First-principles data

PET-OMat-S (machine-learned potential) predicts that Co<sub>4</sub>LiGaGe<sub>2</sub> (space group P4/mmm, No. 123) (m/n superlattice, m = 1, n = 1) has a bulk modulus B of 159 GPa.
PET-MAD-S 1.6 (machine-learned potential) gives PdPtIn3Ga (space group Cmme) (1 + 1 superlattice) a bulk modulus B of 89 GPa.
SevenNet-l3i5 (machine-learned potential) gives Hf<sub>2</sub>ZrTiC<sub>2</sub>Si<sub>2</sub> (space group Pm, No. 6) (m/n superlattice, m = 1, n = 1) a bulk modulus B of 160 GPa.
PET-MAD-S 1.6 (machine-learned potential) predicts that In2Se2TeS (space group Cm) (1 + 1 superlattice) has a bulk modulus B of 23 GPa.
MACE-MPA-0 (machine-learned potential) gives MgTaAu<sub>2</sub> (space group P4/mmm, No. 123) a bulk modulus B of 123 GPa.
MACE-MPA-0 (machine-learned potential) gives CuAgAl<sub>2</sub>O<sub>4</sub> (space group R-3m, No. 166) (m/n superlattice, m = 1, n = 1) a bulk modulus B of 163 GPa.
PBEsol predicts that Y<sub>2</sub>CrFeIn (space group Pmmm, No. 47) (m/n superlattice, m = 1, n = 1) has a bulk modulus B of 85 GPa.
MACE-MPA-0 (machine-learned potential) predicts that LiPdCu<sub>6</sub> (space group P4/nmm, No. 129) (m/n superlattice, m = 2, n = 2) has a bulk modulus B of 112 GPa.
rVV10 gives TaNbS<sub>4</sub> (space group P3m1, No. 156) (m/n superlattice, m = 2, n = 2) a bulk modulus B of 52 GPa.
r2SCAN predicts that PtAuAl (space group Cmme) (2 + 2 superlattice) has a bulk modulus B of 171 GPa.
PET-OMAD-S (machine-learned potential) gives magnesium gallium selenide (space group P-42m, No. 111) a bulk modulus B of 40 GPa.
In experiments on CeO2 (Fm-3m), the bulk modulus is 230 GPa (cerianite, powder, isothermal, K' assumed 4, diamond anvil cell XRD). r2SCAN gives ceria (CeO2) (space group Fm-3m) a bulk modulus B of 192 GPa.